| Crystal | Case | Theory | Remark | Result |
|---|---|---|---|---|
| isolated system of one neutral boron atom and one neutral germanium atom | state: lowest found, energy reference: free atoms | scalar-relativistic MP2 | not checked against measurements | interaction potential at an internuclear distance of 0.35 Å 927.4 eV; interaction potential at an internuclear distance of 0.4 Å 672.3 eV; interaction potential at an internuclear distance of 0.45 Å 487.6 eV; interaction potential at an internuclear distance of 0.5 Å 354.7 eV; interaction potential at an internuclear distance of 0.6 Å 194.8 eV; interaction potential at an internuclear distance of 0.7 Å 114.0 eV |
| an isolated pair of neutral Cl and Bi atoms | lowest electronic state found, relative to the separate atoms | scalar-relativistic ωB97M-V | not checked against measurements; lacks spin-orbit coupling, which matters here | interaction potential at an internuclear distance of 1.6 Å 13.96 eV; interaction potential at an internuclear distance of 1.8 Å 3.746 eV; interaction potential at an internuclear distance of 2 Å -0.810 eV; interaction potential at an internuclear distance of 2.2 Å -2.611 eV |
| an isolated pair of neutral Cl atoms | lowest electronic state found, relative to the separate atoms | scalar-relativistic CCSD(T) | not checked against measurements | interaction potential at an internuclear distance of 0.8 Å 188.9 eV; interaction potential at an internuclear distance of 0.9 Å 123.5 eV; interaction potential at an internuclear distance of 1 Å 77.44 eV; interaction potential at an internuclear distance of 1.1 Å 47.21 eV; interaction potential at an internuclear distance of 1.2 Å 27.97 eV; interaction potential at an internuclear distance of 1.3 Å 15.85 eV |
| isolated system of one neutral sulfur atom and one neutral thallium atom | state: lowest found, energy reference: free atoms | scalar-relativistic PBE0 | not checked against measurements | interaction potential at an internuclear distance of 0.7 Å 628.8 eV; interaction potential at an internuclear distance of 0.8 Å 380.1 eV; interaction potential at an internuclear distance of 0.9 Å 233.4 eV |
| isolated system of one neutral titanium atom and one neutral cobalt atom | state: lowest found, energy reference: free atoms | scalar-relativistic CCSD(T) | not checked against measurements | interaction potential at an internuclear distance of 0.6 Å 537.1 eV; interaction potential at an internuclear distance of 0.7 Å 284.9 eV; interaction potential at an internuclear distance of 0.8 Å 159.6 eV; interaction potential at an internuclear distance of 0.9 Å 92.45 eV; interaction potential at an internuclear distance of 1 Å 53.33 eV; interaction potential at an internuclear distance of 1.1 Å 29.60 eV |
| isolated system of one neutral manganese atom and one neutral thallium atom | state: lowest found, energy reference: free atoms | scalar-relativistic MP2 | not checked against measurements; lacks spin-orbit coupling, which matters here | interaction potential at an internuclear distance of 1 Å 183.8 eV; interaction potential at an internuclear distance of 1.1 Å 121.4 eV; interaction potential at an internuclear distance of 1.2 Å 81.83 eV; interaction potential at an internuclear distance of 1.3 Å 54.15 eV; interaction potential at an internuclear distance of 1.4 Å 38.21 eV; interaction potential at an internuclear distance of 1.5 Å 25.84 eV |
| isolated system of one neutral carbon atom and one neutral xenon atom | state: lowest found, energy reference: free atoms | scalar-relativistic PBE0 | not checked against measurements | interaction potential at an internuclear distance of 0.15 Å 10567.6 eV; interaction potential at an internuclear distance of 0.2 Å 6124.0 eV; interaction potential at an internuclear distance of 0.25 Å 3798.5 eV; interaction potential at an internuclear distance of 0.3 Å 2504.8 eV; interaction potential at an internuclear distance of 0.35 Å 1748.0 eV; interaction potential at an internuclear distance of 0.4 Å 1270.4 eV |
| isolated system of one neutral nickel atom and one neutral xenon atom | state: lowest found, energy reference: free atoms | scalar-relativistic LDA | not checked against measurements | interaction potential at an internuclear distance of 0.3 Å 9188.6 eV; interaction potential at an internuclear distance of 0.35 Å 6170.4 eV; interaction potential at an internuclear distance of 0.4 Å 4331.7 eV; interaction potential at an internuclear distance of 0.45 Å 3077.5 eV; interaction potential at an internuclear distance of 0.5 Å 2191.8 eV; interaction potential at an internuclear distance of 0.6 Å 1188.6 eV |
| isolated system of one neutral sodium atom and one neutral rubidium atom | state: lowest found, energy reference: free atoms | scalar-relativistic CCSD(T) | not checked against measurements | interaction potential at an internuclear distance of 0.5 Å 859.9 eV; interaction potential at an internuclear distance of 0.6 Å 503.4 eV; interaction potential at an internuclear distance of 0.7 Å 296.8 eV; interaction potential at an internuclear distance of 0.8 Å 181.9 eV; interaction potential at an internuclear distance of 0.9 Å 117.9 eV; interaction potential at an internuclear distance of 1 Å 80.35 eV |
| isolated system of one neutral titanium atom and one neutral osmium atom | state: lowest found, energy reference: free atoms | scalar-relativistic ωB97M-V | not checked against measurements; lacks spin-orbit coupling, which matters here | interaction potential at an internuclear distance of 1.6 Å -0.300 eV; interaction potential at an internuclear distance of 1.8 Å -2.824 eV |
| isolated system of one neutral palladium atom and one neutral platinum atom | state: lowest found, energy reference: free atoms | scalar-relativistic PBE0 | not checked against measurements; lacks spin-orbit coupling, which matters here | interaction potential at an internuclear distance of 1.8 Å 4.248 eV; interaction potential at an internuclear distance of 2 Å -0.138 eV; interaction potential at an internuclear distance of 2.2 Å -1.525 eV |
| isolated system of one neutral silver atom and one neutral indium atom | state: lowest found, energy reference: free atoms | scalar-relativistic PBE0 | not checked against measurements | interaction potential at an internuclear distance of 2.4 Å -1.437 eV |